{"formula": "La₈Bi₃SbTe₄", "sg": "R3̄m, no. 166", "xc": "r²SCAN+rVV10", "colour CIELAB (L*)": 63, "colour CIELAB (a*)": -1, "colour CIELAB (b*)": -4, "colour CIELAB (C*)": 4}